{"formula": "LiTa2CS2", "sg": "P-3m1, trigonal", "xc": "r²SCAN", "formation energy per atom [eV atom⁻¹]": -1.17}